compound	method	remark	minimum energy thermochemically required for the reaction at 0 K [eV]
I-loss channel forming TaO⁻ in DEA to gaseous TaOI	r²SCAN-D4//ωB97X-D3(BJ)	not checked against measurements; a ground state's spin is unsure	2.35
gas-phase electron-impact dissociative ionization InFBr + e⁻ → Br⁺ + InF + 2e⁻	r²SCAN-D4//ωB97X-D3(BJ)	not checked against measurements	13.31